compound  space group  system  functional  result
YWO₄  Cmmm  -  DFT-PBEsol  DOS within ~0.2 eV of E_F 0.430 states/eV per atom; G_H 71.13 GPa; polycrystalline Young's modulus (Hill) 190.1 GPa; Poisson's ratio from the Hill-averaged bulk and shear moduli 0.336; longitudinal wave velocity of the polycrystalline aggregate 6.308 km s⁻¹; v_t (polycrystal) 3.135 km s⁻¹
PtCuF₄  Immm  -1.5% [100] uniaxial strain  DFT-r2SCAN  magnetic moment per atom 0.10 μ_B/atom